First-principles data

Task: estimate the transition-state theory on r²SCAN+rVV10 result for one Kr atom in organosilicate glass (SiCOH) with CH2 as a quarter of its bridges (modelled as Si32C16O48H32) (at one cell's bottleneck, in a ring of 8 Si, 3 C and 5 O atoms, centred 1.83 Å from the nearest atom of the undisturbed glass, closest contact Kr to H 2.37 Å) (remark: not checked against measurements; the glass is a bond-switching model; uncertain by an order of magnitude or more; a real film may be far more permeable).
Answer: cell-specific log10 permeability (mol/(m s Pa), dilute gas, T = 200 °C) -24.0 and cell-specific log10 permeability (mol/(m s Pa), dilute gas, T = 400 °C) -21.1

Q: What does transition-state theory on r²SCAN+rVV10 give for one H2 molecule in non-crystalline TiO$_2$ (bottleneck of one cell, ring = 5 Ti + 5 O, d(bottleneck center–nearest atom) = 1.83 Å in the unperturbed host, guest–host d$_{min}$ = 1.97 Å for H···O) (remark: not checked against measurements; a learned potential made the glass; for the intact gas, which may also react with the glass; uncertain by an order of magnitude or more; a real film may be far more permeable)?
A: The cell-specific log10 permeability (mol/(m s Pa), dilute gas, T = 25 °C) is -42.0, the cell-specific log10 permeability (mol/(m s Pa), dilute gas, T = 200 °C) is -31.4 and the cell-specific log10 permeability (mol/(m s Pa), dilute gas, T = 400 °C) is -26.1.

Task: estimate the transition-state theory on PBE0-D3(BJ) on r²SCAN+rVV10 geometries result for one H2O molecule in hydrogen-free silicon oxycarbide glass with 9 atomic percent carbon (simulated as Si$_{42}$C$_{10}$O$_{64}$) (remark: not checked against measurements; the glass is a bond-switching model; may hold only below about 10^1 Pa; for the intact gas, which may also react with the glass; uncertain by an order of magnitude or more; a real film may be far more permeable; in some cells the gas only turns or shifts at the saddle, or the top is approximate, as no saddle converged).
Answer: dilute-gas permeability at 25 °C (log10 of the value in mol/(m s Pa), median of 5 cells) -17.0

Q: What does transition-state theory on r²SCAN+rVV10 give for one Cl2 molecule in organosilicate glass (SiCOH) with one methyl group to three Si (modelled as Si30C10O55H30) (remark: not checked against measurements; the glass is a bond-switching model; uncertain by an order of magnitude or more; a real film may be far more permeable; in some cells a lower path may be missing, or the top is approximate, as no saddle converged)?
A: The dilute-gas permeability at 200 °C (log10 of the value in mol/(m s Pa), median of 5 cells) is -20.8 and the dilute-gas permeability at 400 °C (log10 of the value in mol/(m s Pa), median of 5 cells) is -19.2.

Q: What does transition-state theory on r²SCAN+rVV10 give for one HF molecule in densified glassy SiO$_2$ (bottleneck of one cell, ring = 10 Si + 10 O, d(bottleneck center–nearest atom) = 1.78 Å in the unperturbed host, guest–host d$_{min}$ = 1.57 Å for H···O) (remark: not checked against measurements; the glass is a bond-switching model; uncertain by an order of magnitude or more; a real film may be far more permeable)?
A: The cell-specific log10 permeability (mol/(m s Pa), dilute gas, T = 200 °C) is -21.8, the cell-specific log10 permeability (mol/(m s Pa), dilute gas, T = 400 °C) is -19.9 and the cell-specific log10 permeability (mol/(m s Pa), dilute gas, T = 900 °C) is -17.8.

Task: estimate the transition-state theory on r²SCAN+rVV10 result for one CO2 molecule in amorphous Si$_{40}$O$_{40}$N$_{18}$C$_{10}$H$_{14}$ cell representing SiOCN with 11 at.% H (remark: not checked against measurements; the glass is a bond-switching model; may hold only below about 10^3 Pa; for the intact gas, which may also react with the glass; uncertain by an order of magnitude or more; a real film may be far more permeable).
Answer: dilute-gas permeability at 25 °C (log10 of the value in mol/(m s Pa), median of 5 cells) -26.4

Task: estimate the transition-state theory on r²SCAN+rVV10 result for one N2 molecule in porous OSG low-k dielectric (SiCOH) with Si:CH3 = 3:2 (represented by Si$_{27}$C$_{18}$O$_{45}$H$_{54}$) (remark: not checked against measurements; the glass is a bond-switching model; may be far too high, as there is hardly a barrier; uncertain by an order of magnitude or more; a real film may be far more permeable; in some cells a lower path may be missing, or the top is approximate, as no saddle converged, or what the saddle joins is unconfirmed).
Answer: dilute-gas permeability at 25 °C (log10 of the value in mol/(m s Pa), median of 5 cells) -11.4, dilute-gas permeability at 200 °C (log10 of the value in mol/(m s Pa), median of 5 cells) -11.8 and dilute-gas permeability at 400 °C (log10 of the value in mol/(m s Pa), median of 5 cells) -12.1

Task: estimate the transition-state theory on r²SCAN+rVV10 result for one H2O molecule in amorphous SiN:H containing 20 at.% hydrogen (modeled as Si$_{44}$N$_{62}$H$_{26}$) (in the ring of 9 Si and 9 N atoms forming one cell's bottleneck, centred 1.7 Å from the nearest atom of the undisturbed network, closest approach 1.36 Å (H to H)) (remark: not checked against measurements; the glass is a bond-switching model; for the intact gas, which may also react with the glass; uncertain by an order of magnitude or more; a real film may be far more permeable).
Answer: cell-specific log10 permeability (mol/(m s Pa), dilute gas, T = 200 °C) -19.5 and cell-specific log10 permeability (mol/(m s Pa), dilute gas, T = 400 °C) -18.5